Calculated properties

Calculations on CsCdAs3O6 (R3) with DFT (PBEsol) yield a mean electron effective mass of 0.89 electron masses.

With DFT (PBE), we obtain for Li2CuNbO4 (P-6m2) (remark: doubtful: it includes the strain energy of another functional's geometry) a formation energy of -1.75 eV per atom.

Calculations on the barium hafnium titanium oxide Ba₃HfTi₂O₉ (Amm2) with r2SCAN meta-GGA yield a lattice constant a of 4.069 Å, a lattice constant b of 17.18 Å, a lattice constant c of 5.729 Å, a density of 6.885 g/cm³ and a mean distance to the nearest neighbour of 2.146 Å.

With MACE-MPA-0+D3(BJ) (machine-learned potential), we obtain for the scandium aluminum oxide ScAlO₃ (R32) a lowest optical phonon at the zone centre (negative if imaginary) of 203.6 cm⁻¹.

Calculations on intermetallic TaW₄Ti₃ (Cmmm) with revTPSS yield a formation energy of 0.01 eV per atom.

With PET-OMat-S (machine-learned potential), we obtain for the indium gallium titanium antimonide In₂Ga₃TiSb₆ (Pmm2) a volume of 32.5 Å³ per atom.

With MACE-MPA-0 (machine-learned potential), we obtain for Li4PbO4 (Cmcm) a formation energy of -1.72 eV per atom.

With MACE-MPA-0 (machine-learned potential), we obtain for intermetallic TaNbMn₂Ru₄ (R-3m) ((0001) in-plane biaxial strain of -2%) an energy relative to the unstrained cell of 17.08 meV/atom and a mean in-plane stress, positive in tension of -9.429 GPa.